{"formula": "La3OZn", "sg": "Pm-3m, #221", "xc": "GGA-PBEsol", "lowest optical phonon at the zone centre (negative if imaginary) [cm⁻¹]": 61.25}
{"formula": "YZrPd2Sb2", "sg": "P-3m1", "xc": "DFT-LDA", "energy of formation [eV per atom]": -0.91}